First-principles data

unmodified copper (111), ordered monolayer of the phosphonic acid C11H23O3P (R-PO(OH)2 → RPO3H* + ½ H2, R = undec-10-enyl), 4.55 molecules per square nanometre, with 1 in the computational cell by rev-vdW-DF2 -> gauche defect count of the molecular tails 0 per cell, ⟨N_bonds⟩ (molecule–surface) 2 per molecule, avg. bond length, adsorbate O to substrate Cu 2.06 Å
unmodified tungsten (110), ordered monolayer of the sulfonic acid C10H5F17O3S (R-SO3H → RSO3* + ½ H2, R = 1H,1H,2H,2H-perfluorodecyl), 3.54 molecules per square nanometre, with 1 in the computational cell by rev-vdW-DF2 -> gauche defect count of the molecular tails 0 per cell, ⟨N_bonds⟩ (molecule–surface) 3 per molecule, avg. bond length, adsorbate O to substrate W 2.26 Å
β-phase Si3N4(0001) (areal densities: OH 6.0 nm⁻², NH 6.0 nm⁻²), ordered monolayer of the silanetriol C11H26O4Si (O-H* + R-Si(OH)3 → O-Si(OH)2R* + H2O, R = 11-hydroxyundecyl), 4 molecules per square nanometre, with 2 in the computational cell by rev-vdW-DF2 (remark: the silanes aren't cross-linked) -> gauche defect count of the molecular tails 0 per cell, ⟨N_bonds⟩ (molecule–surface) 1 per molecule, avg. bond length, adsorbate Si to substrate O 1.65 Å